Calculated properties

| crystal | case | functional | deformation energy of the surface [eV] | deformation energy of the adsorbate [eV] | interaction energy of the deformed adsorbate and surface [eV] | nonlocal dispersion term of the adsorption energy [eV] | zero-point energy change on adsorption [eV] | highest harmonic wavenumber of the adsorbate [cm-1] |
|---|---|---|---|---|---|---|---|---|
| ClF adsorbed on the hydroxylated α-Al2O3 (0001) surface (15.3 bridging OH nm⁻²) | molecular adsorbate, areal density 0.73 nm⁻² | r2SCAN+rVV10 | 0.14 | 0.12 | -1.23 | -0.14 | 0.03 | 594 |